1. InF3(01-12), reaction In* + NMe3(g) → In(NMe3)* at a top In atom (originally bonded to 6 F), 1.17 nm² surface cell: r2SCAN+rVV10 (remark: not checked against measurements; a state may be metastable) reaction energy of the ligand's uptake -1.23 eV
2. P on Si's site with added H near the interface of nitrided SiO2 on the polar faces of 4H-SiC, 3.3 Å into 4H-SiC from interface 1, Si face (0001) of 4H-SiC against nitrided SiO2: HSE06 (remark: one site in one model; the passivant doesn't stay bonded at the defect; not checked against measurements) binding energy (positive if bound) relative to interstitial H 4.9 Å into the 4H-SiC (Fermi level at mid-gap of 4H-SiC) 0.66 eV, binding energy (positive if bound) relative to interstitial H 4.9 Å into the 4H-SiC (Fermi level at the CBM of 4H-SiC) 0.94 eV
3. orthorhombic (Pca2_1) Hf0.5Zr0.5O2(111) ferroelectric capacitor with Ru(0001) electrodes at zero bias, 6 cation planes thick, ordered alloy, hcp Ru strained to fit the film, single domain, polarization counted from cubic fluorite, with Ga in place of all the outermost cations and 1/2 O removed for each outermost cation at its top interface, polarized away from the top interface, at the interface that the polarization points toward: r2SCAN+rVV10 (remark: not checked against measurements) areal density of contacts from the film's O to the electrode's Ru 6.6 per nm², shortest length of contacts from the film's O to the electrode's Ru 2.04 Å, mean length of contacts from the film's O to the electrode's Ru 2.09 Å, areal density of contacts from the film's Zr to the electrode's Ru 17.7 per nm², shortest length of contacts from the film's Zr to the electrode's Ru 2.97 Å, mean length of contacts from the film's Zr to the electrode's Ru 3.42 Å
4. the fifth transition state in the aqueous cleavage of the Si-N bond of Si(NH2)2(OH)-NHSiH3 (a cluster model of silicon nitride) by acid hydrolysis with H3O⁺, 4 further explicit waters, etchant at 1 mol/L, associative path; at this point: 3 H transfers: ωB97M-V/SMD//B3LYP-D4 Si-N Wiberg bond order (bond to the leaving group) 0.59, intrinsic atomic orbital charge on the central Si 1.76 e, intrinsic atomic orbital charge on the leaving N -1.11 e
5. WSi2 (I4/mmm), interstitial H, most stable site, H next to 2 Si and 2 W: r2SCAN Bader charge of H -0.63 e, Bader volume of H 3.8 Å³
6. Al2O3 on the cation-terminated (001) face of In0.5Ga0.5As, As atom (bonded to 1 Ga at 2.52 Å and 2 In at 2.59 to 2.63 Å; 2.7 Å from the defect's centre; 1.9 Å into the In0.5Ga0.5As from the interface) at a Ga dangling bond (backed by two As and one O) with Si in place of the Ga (charge 0; 0.2 Å into the In0.5Ga0.5As from the interface) in a stack: r2SCAN ΔSCF on HSE06 geometries (remark: atoms' shifts narrowly missed their lab check; one small model of the interface; the alloy is an ordered stand-in) core-level As 3d binding-energy shift (relative to the mean line inside the In0.5Ga0.5As without the defect) 0.05 eV
7. cubic Sc2O3 (No. 206), H_i–F_O pair, charge 0, C1 symmetry, local vibrational mode: the 3rd highest of 3: HSE06 at r2SCAN's lattice harmonic wavenumber (80-site cell, one k-point) 928 cm-1
8. neutral complex [ZnBr2(H2O)2] in water, tetrahedral coordination, spin singlet: B3LYP-D4/C-PCM with 12 explicit outer waters (remark: a structure keeps a stray imaginary mode) mean bond length from Zn to Br 2.420 Å, mean bond length from Zn to water 2.033 Å, number of hydrogen bonds donated to the outer waters 4, number of hydrogen bonds accepted from the outer waters 3
9. H3PO4 cleavage of the Si-O bond in Si(CH2NH2)(OH)2-OSiH3, a cluster model of a low-k film or silane monolayer, in aqueous solution, 3 additional explicit water molecules, 1 M etchant, associative mechanism: ωB97M-V/SMD//B3LYP-D4 (remark: this method missed its lab check) Gibbs energy barrier at 25 °C (largest rise from the reactants or any minimum reached first) 49.8 kJ/mol, log10 of the Eyring rate per bond in s⁻¹ (25 °C, 1 mol/L of etchant) 4.1
10. ZnO, Vac_O–N_O pair, q = +1, point group Cs: RPBE at r2SCAN's lattice mean distance from N to 4 Zn neighbours (for the defect's N) 1.907 Å
11. SiH3N(CH3)2/C54-TiSi2(111) (Si termination, Cl precoverage 10.3 nm⁻²), surface cell area 1.36 nm²: RPBE//rev-vdW-DF2 (remark: the same calculation in rev-vdW-DF2 missed its lab check on clean surfaces; the surface itself rearranges; the layer rearranges into a lower form than its reference; it may split as it lands; the layer has a lower arrangement that the search missed; may include a further rebuilding of the surface) adsorption energy (negative if bound) 0.51 eV
12. sapphire (Al2O3), H_i–La_Al pair, charge 0, spin 1/2, about C1 symmetry, nucleus: La with 9 O at 2.14 to 2.89 Å and 1 H at 2.82 Å, part of the defect, 2.82 Å from the atom with the most spin: PBEsol on HSE06 geometries (remark: this charge is never the stable one; the isotropic part lacks core polarization) isotropic ¹³⁹La hyperfine coupling a -9.33 MHz, axial ¹³⁹La hyperfine coupling b (A∥ = a + 2b) -0.67 MHz
13. one H atom on free-standing graphene with a six-atom hole (one ring) whose 6 rim atoms each carry one H, at the transition state for passing through: r2SCAN+rVV10 (remark: changing places with one of the sheet's atoms may be far easier; changing places with one of the sheet's atoms is probably far easier) net spin moment 1 μB
14. MgO (Fm-3m), Cu on Mg's site, neutral, 1 unpaired electron: HSE06 (remark: its small supercell probably lowers the symmetry; from a small supercell, whose images affect the defect strongly) distance from Cu to O (the nearest O) 2.02 Å, stretching force constant between Cu and O (the nearest O) 3.2 eV/Å², distance from Cu to O (the 2nd nearest O) 2.04 Å, stretching force constant between Cu and O (the 2nd nearest O) 2.5 eV/Å², distance from Cu to O (the 3rd to 6th nearest O) 2.15 Å, stretching force constant between Cu and O (the 3rd to 6th nearest O) 1.4 eV/Å²
15. polar orthorhombic (Pca21) Hf0.75Zr0.25O2 with Al on 6.25% of the cation sites and compensating vacancies on 1.56% of the O sites, stress-free, one quasi-random Hf23Zr7Al2O63 cell, uniform polarization reversal through the tetragonal structure: PBEsol (remark: the same calculation in r2SCAN+rVV10 missed its lab check; the tetragonal structure is distorted; real films switch at far lower fields) intrinsic coercive field from the path's steepest slope (forward) 11.2 MV/cm, intrinsic coercive field from the path's steepest slope (backward) 7.6 MV/cm
16. SiC (No. 216), Cu on Si's site at the Si core of the Lomer edge dislocation, Burgers vector 1/2⟨110⟩, line along ⟨110⟩, glide plane (001), core structure: 5/7 ring, one defect per 12.3 Å of line: r2SCAN (remark: the crystal between the cell's cores is strongly sheared) distance from Cu to its nearest atom (at the core, charge -1) 2.08 Å, Löwdin charge of Cu (at the core, charge -1) 1.03 e, Hirshfeld moment of Cu (at the core, charge -1) 0.57 μB, distance of its best site from the core's centre (charge -1) 1.8 Å, excess Voronoi volume of its best site in the clean core (charge -1) 14.5 %
17. H-covered Ge(110), neutral N atom on Ge's site, 1.36 nm² surface cell: rev-vdW-DF2//r2SCAN+rVV10 (remark: r2SCAN+rVV10 missed its lab check) segregation energy from the sixth atomic layer to the top atomic layer (negative if favourable) -1.29 eV, segregation energy from the sixth atomic layer to the second atomic layer (negative if favourable) -0.30 eV, segregation energy from the sixth atomic layer to the third atomic layer (negative if favourable) -0.04 eV, segregation energy from the sixth atomic layer to the fourth atomic layer (negative if favourable) -0.03 eV, segregation energy from the sixth atomic layer to the top atomic layer, with that site's H gone to the gas as ½ H2 (negative if favourable) -1.40 eV
18. SiO2(101) (α-cristobalite, 4.9 single silanols/nm²), reaction O-SiH(NMe2)2* + H2O → O-Si(NMe2)2(OH)* + H2 (co-reactant's ligand exchange; following O-H* + SiH(NMe2)3 → O-SiH(NMe2)2* + HNMe2; the grafted Si is bonded to one O of the surface), 1.63 nm² supercell: transition-state theory on HSE06-D3(BJ)//r2SCAN+rVV10 (remark: r2SCAN+rVV10 missed its lab check on barriers; a higher saddle may lie on the way) log10 of the rate constant of crossing the barrier in s⁻¹ (from the adsorbed state, 300 °C) -2.4, log10 of the rate constant of crossing the barrier in s⁻¹ (from the adsorbed state, 400 °C) -0.3
19. Ge(110), with one H on each top Ge atom, etch step (*Ge)(*GeH)2Ge(OCH3) + HF(g) → (*Ge)(*GeH)GeF(OCH3) + *GeH2 (HF breaking the Ge-Ge chain bond), 1.36 nm² cell: HSE06-D3(BJ)//r2SCAN+rVV10 (remark: not checked against measurements) adsorption energy before reaction (negative if bound) -0.46 eV, reaction energy (from the separated reactants to the product) 0.71 eV, reaction energy (from the separated reactants to the product, at the best site found) 0.67 eV
20. Ni2Al3 (No. 164), Br_i, host Ni forced off its site and replaced there by Br, exposed to 1 bar Br2 gas, compound formation suppressed: RPBE on rescaled r2SCAN geometries (remark: not checked against measurements; the lowest interstitial has a host atom off its site, which may take a high barrier to reach) log10 of the solubility in Br atoms per host atom (100 °C) -48.8, log10 of the solubility in Br atoms per host atom (400 °C) -28.9, log10 of the solubility in Br atoms per host atom (800 °C) -19.6
21. isolated slab with 6 metal-atom layers built from bulk P21/c Hf0.5Zr0.5O2 in the (111) orientation, Hf/Zr alternate-plane ordering, clean, 2 Y-for-Hf substitution and 1 V_O per 49 Å² surface unit cell, dopants in the subsurface cation plane (second from the surface): r2SCAN+rVV10 (remark: not checked against measurements) solution energy (taking up bixbyite Y2O3 and giving off monoclinic HfO2) 0.106 eV per Y, change on doping in the vacuum-level step (face near the dopants minus far face) -0.80 eV
22. capacitor at V = 0 (film: wurtzite Al0.67Sc0.33N (0001), both electrodes: TiN (111) with Ti termination), 8 cation planes thick, ordered alloy with zigzag chains of the rarer cation, rock-salt TiN strained to fit the film, single domain, with 1/3 O added for each outermost cation at its top interface, polarized toward the top interface, at the interface that the polarization points toward: r2SCAN+rVV10 (remark: not checked against measurements; the electrode is strained by up to 5.6%) greatest height of the film's O beyond its outermost cations 1.69 Å
23. amorphous In-Ga-Zn-O (In:Ga:Zn = 1:1:2), O atom (bonded to 2 In, 1 Ga and 1 Zn at 1.83 to 2.29 Å), defect-free, melt-quenched sample 8: HSE06 on r2SCAN geometries (remark: such values missed their lab check; a learned potential made the glass) quadrupole coupling C_Q of ¹⁷O 2.59 MHz
24. amorphous In-Ga-Zn-O (In:Ga:Zn = 3:1:2), In atom (bonded to 4 O and 1 H; to 5 O without the defect; 1.92 Å from the defect) at interstitial H (charge -1; as H on metal; nearest metals Ga at 1.7 Å, In at 1.9 Å, In at 2.3 Å, Zn at 3.2 Å and Ga at 3.5 Å): r2SCAN (remark: such values missed their lab check, which had only other elements; a learned potential made the glass; usually not the lowest form at this charge) quadrupole coupling C_Q of ¹¹⁵In 170 MHz, field-gradient asymmetry η 0.63
25. Hf0.5Zr0.5O2/SiO2 on Si(001), O atom (bonded to 1 Si at 1.63 Å and 1 Hf at 1.97 Å with an angle of 142°; 0.8 Å from the defect's centre; 0.8 Å into the amorphous SiO2 from the SiO2/Hf0.5Zr0.5O2 interface nearest the channel's lower face) at an O vacancy (charge 0; 0.8 Å into the amorphous SiO2 from the SiO2/Hf0.5Zr0.5O2 interface nearest the channel's lower face) in a stack: HSE06 ΔSCF (remark: atoms' shifts narrowly missed their lab check; one small model of the interface; atoms move off their sites) core-level O 1s binding-energy shift (relative to the mean line inside the amorphous SiO2 on the channel's upper face without the defect) -1.04 eV
26. the reaction (CH3)2NNH2* → CH3N(CH2)NH2* + H* on Mo(110) precovered with 2.9 (CH3)3CN per nm², 1.75 nm² cell: RPBE//rev-vdW-DF2 (remark: the clean surface's cell may differ in width) energy of the transition state less that on the clean surface, both relative to the gas 1.99 eV
27. amorphous In-Ga-O with In:Ga = 1:2, Ga atom (neighbours O at 1.80, 1.83 and 2.02 Å; H at 1.55 Å; nearest metal In at 2.99 Å; 1.55 Å from the defect) at an O vacancy holding two H (charge 0; as two H on metals; the missing O was bonded to 2 Ga; nearest metals Ga at 1.7 Å, Ga at 1.9 Å, Ga at 2.6 Å, In at 3.4 Å and In at 3.5 Å): LAK ΔSCF on r2SCAN geometries (remark: not checked against measurements; a learned potential made the glass; includes a lasting rearrangement of the glass) core-level Ga 2p binding-energy shift (relative to its element's mean in the defect-free film) -0.08 eV
28. the gas-phase dissociation MoCl5(hmds)⁺ (rearranged) → MoCl5⁺ + hmds, hmds: bis(trimethylsilyl)amido: ωB97M-V//ωB97X-D3(BJ) (remark: not checked against measurements; the ion is at best metastable) dissociation energy at 0 K 3.26 eV
29. the gas-phase dissociative electron attachment e⁻ + CHF2CF2CHF2 → CHF2CF2 + CHF2⁻, parent molecule: 1,1,2,2,3,3-hexafluoropropane: CCSD(T)//ωB97X-D3(BJ) (remark: not checked against measurements) thermochemical threshold energy at 0 K 3.30 eV
30. reaction PtF6* → PtF5* + F* on Si-terminated PtSi(011) (axes b < a < c) precovered with 3.8 CH3 per nm², surface cell area 1.58 nm²: rev-vdW-DF2 (remark: this method missed its lab check on clean surfaces' barriers; an adsorbed state may be short-lived; it may split as it lands; no saddle, as the path falls straight to the products; further bonds break past the saddle; the top lies below the separated reactants or products) energy of the proposed path's top above the adsorbed reactant -0.08 eV
31. polar Pca2₁ phase of ZrO2 with 6.25 cat.% Sn, epitaxially strained to the (111) plane of the polar phase at -2% biaxial strain, in its own lowest-energy orientation, single Zr30Sn2O64 SQS: r2SCAN+rVV10 (remark: not checked against measurements) shortest edge of the pseudocubic cell 5.026 Å, middle edge of the pseudocubic cell 5.040 Å, longest edge of the pseudocubic cell 5.227 Å
32. wurtzite GaN (P63mc), B on Ga's site next to interstitial N, charge -1, Cs symmetry, local vibrational mode: the highest of 10, shared by the defect's N and B: r2SCAN share of the mode's kinetic energy (on the defect's N) 0.56, share of the mode's kinetic energy (on the defect's B) 0.36, share of the mode's kinetic energy (on an N 1.48 Å from the defect's N) 0.07, angle of the motion from the c axis (for the defect's N) 78 degrees